Computed values

formula; space group; case; theory; remark; result
fluorite-type cobalt disilicide; -; Ni_Co, 1/8 substitution; PW91; -; average DOS within approximately ±0.4 eV of the Fermi level 0.321 states/eV per atom
ordered InBr0.5I0.5; No. 38; two-dimensional crystal, 3 layers thick; HSE06@PBE; -; calculated minimum direct band gap 1.922 eV
MoSeTe; No. 164; two-dimensional crystal, 4 layers thick; PBE+D2; -; calculated band gap 0.45 eV
Ti2ZrNbGe2Si6; No. 21; -; PBE; -; volume per atom 15.5 Å3/atom
zinc-blende ZnS; F-43m; neutral O interstitial, 32-atom cell, S-rich; PBEsol; -; ΔEf 0.21 eV
ordered Zr0.5Ti0.5Si2(1 1 0) surface; No. 22; film thickness 4.2 Å; LDA; doubtful; average DOS within approximately ±0.2 eV of the Fermi level 0.454 states/eV per atom
GaTeCl; -; Sn substituting for Ga in a sheet, 1 in 12; r2SCAN+D3(BJ)-ATM; doubtful: it includes the strain energy of another functional's geometry; substitution energy E_sub 1.41 eV
ordered FeGe0.5Si0.5(1 0 0) surface; No. 4; film thickness 4.6 Å; PBE; -; "average DOS within approximately ±0.2 eV of the Fermi level 0.670 states/eV per atom; spin polarization P close to the Fermi level -29.48 %; largest local magnetic moment (spin contribution) 2.045 Bohr magnetons"
ScAlIn2O6; R3; -; MACE-MPA-0+D3(BJ) (machine-learned potential); -; K0 178 GPa
boron antimonide; No. 216; neutral V_Sb, 32-atom supercell, B-rich conditions; r2SCAN; -; ΔEf 6.13 eV
Pd2Au3(1 0 0) surface; No. 12; film thickness 12.1 Å; rev-vdW-DF2; doubtful: it includes the strain energy of another functional's geometry; surface formation energy 1.62 J/m²
PtSeTe; No. 156; -; PBE+D3(BJ); -; average DOS within approximately ±0.4 eV of the Fermi level 0.324 states/eV per atom